First-principles data

Calculations on chlorine adatom on Si-terminated IrSi(011) (lattice axes b < a < c) bearing 12.7 preadsorbed F atoms per square nanometre (supercell area of 1.57 nm²) with RPBE//rev-vdW-DF2 (remark: the same calculation in rev-vdW-DF2 missed its lab check on clean surfaces; the surface itself rearranges; the layer rearranges into a lower form than its reference; an adsorbed state may be short-lived; the search may have missed a lower arrangement of the layer; may include a further rebuilding of the surface; the layer is metastable) yield an adsorption energy (negative if bound) of -1.39 eV and a change in adsorption energy from the clean surface (positive if weaker) of 1.90 eV. Calculations on MoF6 adsorbed on GaN(0001), with NH2 on three in four of the top Ga atoms and NH3 on the rest (coverage 0.95 per nm², intact) with r2SCAN+rVV10 (remark: not checked against measurements; the gap nearly closes, so it's sensitive to the cell and method; the slab has an unscreened polarization field) yield an adsorption energy (negative if bound) of -0.48 eV. With rev-vdW-DF2//r2SCAN+rVV10, we obtain for SiH$_3$(NiPr$_2$) on Si$_{0.5}$Ge$_{0.5}$(100) whose Si–Ge dimers carry OH on Si and H on Ge, alternating sides along the row (associative (non-dissociative) adsorption at 0.82 nm⁻²) (remark: not checked against measurements; one random arrangement of the alloy) an adsorption energy (negative if bound) of -0.68 eV. With rev-vdW-DF2//r2SCAN+rVV10, we obtain for Si2H6 adsorbed on a free monolayer of WSe2 (coverage 0.66 per nm², intact) (remark: not checked against measurements) an adsorption energy (negative if bound) of -0.28 eV. With optB88-vdW//rev-vdW-DF2, we obtain for RuOF$_4$ on the (0001) surface of ruthenium precovered with 7.9 NH species per nm² (supercell area of 1.02 nm²) (remark: the same calculation in rev-vdW-DF2 missed its lab check on clean surfaces; the layer rearranges into a higher form than its reference, and a lower one may exist) an adsorption energy (negative if bound) of -4.38 eV and a change in adsorption energy from the clean surface (positive if weaker) of 0.31 eV. With HSE06-D3//r2SCAN+rVV10, we obtain for GeCl$_4$ on H-terminated Si(111), all top-layer Si dangling bonds capped by H (associative (non-dissociative) adsorption at 0.87 nm⁻²) (remark: not checked against measurements) an adsorption energy (negative if bound) of -0.43 eV. Calculations on SrO-terminated tetragonal SrTiO$_3$(001), hydroxylated with 3.3 two-Sr-bridging OH and 3.3 lattice OH per nm², with CH$_4$ adsorbed (associative (non-dissociative) adsorption at 0.83 nm⁻²) with HSE06-D3//r2SCAN+rVV10 (remark: not checked against measurements; the real surface's reconstruction is left out; the surface is metastable, as it has a lower form) yield an adsorption energy (negative if bound) of -0.27 eV. With rev-vdW-DF2, we obtain for AlCl3 adsorbed on Al-terminated Al3Ta(110) precovered with 5.7 I per nm² (1.4 nm² cell) (remark: this method missed its lab check on clean surfaces) an adsorption energy (negative if bound) of -1.11 eV. Calculations on H$_2$O$_2$ on hydroxylated wurtzite ZnO(0001) (5.6 bridging OH/nm²) (associative (non-dissociative) adsorption at 0.92 nm⁻²) with r2SCAN+rVV10 (remark: not checked against measurements; the slab has an unscreened polarization field; at best metastable, as a reacted form is lower in r2SCAN+rVV10; a bond of the surface opens) yield an adsorption energy (negative if bound) of -1.61 eV. With RPBE//rev-vdW-DF2, we obtain for atomic Br adsorbed on Si-terminated Mo3Si(110) precovered with 7.4 Br per nm² (1.35 nm² cell) (remark: the same calculation in rev-vdW-DF2 missed its lab check on clean surfaces) an adsorption energy (negative if bound) of -1.04 eV and a change in adsorption energy from the clean surface (positive if weaker) of 1.40 eV. Calculations on IrF$_6$ adsorbed on (110)-oriented, Al/Ir-terminated IrAl after predeposition of 3.9 Al atoms per nm² (supercell area of 1.02 nm²) with optB88-vdW//rev-vdW-DF2 (remark: the same calculation in rev-vdW-DF2 missed its lab check on clean surfaces; an adsorbed state may be short-lived; it may split as it lands) yield an adsorption energy (negative if bound) of -8.13 eV. Calculations on C$_2$H$_4$ adsorption complex on hydroxylated m-HfO$_2$(-111) (2.3 terminal OH/nm², 2.3 bridging OH/nm², 2.3 H$_2$O/nm²) (associative (non-dissociative) adsorption at 0.76 nm⁻²) with HSE06-D3//r2SCAN+rVV10 (remark: not checked against measurements) yield an adsorption energy (negative if bound) of -0.48 eV.